First-principles data

With DFT-r2SCAN, we obtain for SrAs(11-20) surface (P-6m2, hexagonal) (7.2 Å film) a WF of 2.77 eV.
Calculations on Hg₂Ba(110) surface (Imma, orthorhombic) (6.5 Å film) with DFT-r2SCAN yield a WF of 2.77 eV.
Calculations on Au₃Pt(110) surface (P4/mmm, tetragonal) (4.1 Å film) with DFT-r2SCAN yield a WF of 5.55 eV.
With DFT-HSE06, we obtain for Bi₂In₃Ca(110) surface (C2/c, monoclinic) (11.2 Å film) a WF of 4.19 eV.
Calculations on ZnSr₄(101) surface (I4/m, tetragonal) (3.7 Å film) with BEEF-vdW yield a WF of 2.72 eV.
Calculations on a (100) thin film of PdTa₈ (about 10 Å thick, with V for the outermost Ta) with DFT-HSE06 (remark: doubtful) yield a WF of 3.52 eV.
Calculations on the (100) surface of Ti4MoC4 (I4/m) (13.5 Å film) with DFT-r2SCAN yield a WF of 3.78 eV.
Calculations on a (10-10) thin film of Zr₈NO₂ (about 12 Å thick (on the ordered crystal's own axes)) with DFT-HSE06 yield a WF of 3.10 eV.
Calculations on the (100) surface of CoAlGe (P4/nmm) (11.7 Å film) with DFT (LDA) (remark: doubtful: the differences between the cells may be largely numerical noise or rounding) yield a WF of 4.76 eV.
With DFT-HSE06, we obtain for MoTa₃Si₂(110) surface (Fmm2, orthorhombic) (4.3 Å film) (remark: doubtful) a WF of 3.99 eV.
Calculations on Al₂CuRu₃(11-20) surface (P-3m1, trigonal) (6.3 Å film) with WC yield a WF of 4.70 eV.
With r²SCAN+rVV10, we obtain for the (010) surface of CaMgNi2In4 (Amm2) (8.4 Å film) a WF of 3.94 eV.